compound & space group & system & functional & remark & result \\
\hline
BaIn & Cmcm & (001) facet, 5.5 Å film & mTASK & - & density of electronic states g(E) within roughly 0.2 eV on either side of the Fermi level 0.927 states/eV per atom \\
Hf$_{4}$RhPd & Cmmm & (100) facet, 9.2 Å film & r²SCAN & - & density of electronic states g(E) within roughly 0.2 eV on either side of the Fermi level 0.711 states/eV per atom \\
NiB (nickel monoboride) & I4$_{1}$/amd & (110) facet, 4.1 Å film & r²SCAN & - & density of electronic states g(E) within roughly 0.2 eV on either side of the Fermi level 0.343 states/eV per atom \\
Ba$_{3}$Al$_{2}$GeSi & - & slab cut parallel to the (100) plane, about 11 Å thick (on the ordered crystal's own axes), with Zn for the outermost Al & r²SCAN & - & density of electronic states g(E) within roughly 0.2 eV on either side of the Fermi level 0.675 states/eV per atom \\
Sc$_{3}$Pt$_{2}$Ag$_{3}$ & P$\bar{6}$2m & (10$\bar{1}$0) facet, 6.3 Å film & r²SCAN & doubtful & density of electronic states g(E) within roughly 0.2 eV on either side of the Fermi level 0.723 states/eV per atom \\
Sc$_{2}$Pd$_{2}$Ga & Immm & (100) facet, 8.5 Å film & BEEF-vdW & - & density of electronic states g(E) within roughly 0.2 eV on either side of the Fermi level 0.796 states/eV per atom \\
Cu$_{5}$In & P$\bar{6}$2m & (10$\bar{1}$0) facet, 15.9 Å film & DFT-LDA & - & density of electronic states g(E) within roughly 0.2 eV on either side of the Fermi level 0.328 states/eV per atom \\
Rh$_{2}$PtIn & I4/mmm & (100) facet, 6.0 Å film & r²SCAN & - & density of electronic states g(E) within roughly 0.2 eV on either side of the Fermi level 1.171 states/eV per atom \\
SrMgGa$_{4}$ & P$\bar{6}$m2 & (11$\bar{2}$0) facet, 11.0 Å film & r²SCAN & - & density of electronic states g(E) within roughly 0.2 eV on either side of the Fermi level 0.429 states/eV per atom \\
La$_{3}$Zn$_{2}$Ga & Cmmm & (100) facet, 10.5 Å film & GGA-PBEsol & - & density of electronic states g(E) within roughly 0.2 eV on either side of the Fermi level 0.843 states/eV per atom \\
Hf3IrAu2Al3 & P-62m & (10-10) surface, 11.6 Å film & r2SCAN+SOC & - & density of electronic states g(E) within roughly 0.2 eV on either side of the Fermi level 0.439 states/eV per atom \\
Ti2WMoC4 & R3m & (11-20) surface, 6.1 Å film & r2SCAN+rVV10+SOC & - & density of electronic states g(E) within roughly 0.2 eV on either side of the Fermi level 0.382 states/eV per atom \\
TiMoAl$_{2}$ & Imm2 & (010) facet, 10.5 Å film & r2SCAN+D3(BJ)-ATM & - & density of electronic states g(E) within roughly 0.2 eV on either side of the Fermi level 0.647 states/eV per atom \\
Co$_{3}$Ge$_{2}$ & R$\bar{3}$m & - & GGA-PBEsol & - & density of electronic states g(E) within roughly 0.2 eV on either side of the Fermi level 1.056 states/eV per atom; spin polarization near the Fermi level -41.27 %; largest on-site spin moment 0.325 μB \\
Sr$_{3}$Cu$_{4}$Al$_{2}$ & C2/m & (110) facet, 16.0 Å film & GGA-PBEsol & - & density of electronic states g(E) within roughly 0.2 eV on either side of the Fermi level 0.637 states/eV per atom \\
CaLaNiCu & Amm2 & (110) surface, 4.3 Å film & GGA-PBEsol & - & density of electronic states g(E) within roughly 0.2 eV on either side of the Fermi level 1.016 states/eV per atom \\
MgFe$_{4}$Sn$_{6}$ & I$\bar{4}$2m & (100) facet, 9.8 Å film & r2SCAN+rVV10 & - & density of electronic states g(E) within roughly 0.2 eV on either side of the Fermi level 0.443 states/eV per atom; largest on-site spin moment 2.893 μB \\
Pt$_{2}$Pd$_{2}$Ni$_{5}$ & C2/m & (100) facet, 20.8 Å film & r²SCAN & - & density of electronic states g(E) within roughly 0.2 eV on either side of the Fermi level 1.046 states/eV per atom; spin polarization near the Fermi level -75.04 %; largest on-site spin moment 1.003 μB \\
Ca2MgCu4 & I4/mcm & (101) surface, 15.0 Å film & GGA-PBEsol & - & density of electronic states g(E) within roughly 0.2 eV on either side of the Fermi level 0.464 states/eV per atom \\
Fe$_{10}$Si & - & slab cut parallel to the (100) plane, about 10 Å thick & optPBE-vdW & - & density of electronic states g(E) within roughly 0.2 eV on either side of the Fermi level 0.991 states/eV per atom; spin polarization near the Fermi level -14.12 %; largest on-site spin moment 2.796 μB \\
Hf$_{2}$AsP & R3m & (11$\bar{2}$0) facet, 7.3 Å film & r²SCAN & - & density of electronic states g(E) within roughly 0.2 eV on either side of the Fermi level 0.420 states/eV per atom \\
Ca$_{2}$Pt$_{2}$In & C2/c & (100) facet, 9.7 Å film & optB88-vdW & - & density of electronic states g(E) within roughly 0.2 eV on either side of the Fermi level 0.513 states/eV per atom \\
CuGaGe & F$\bar{4}$3m & - & HSE & - & density of electronic states g(E) within roughly 0.2 eV on either side of the Fermi level 0.276 states/eV per atom; mean Fermi speed 12.60 10⁵ m/s \\
Ag$_{7}$Cu & P4/mmm & (110) facet, 4.0 Å film & GGA-PBEsol & - & density of electronic states g(E) within roughly 0.2 eV on either side of the Fermi level 0.299 states/eV per atom \\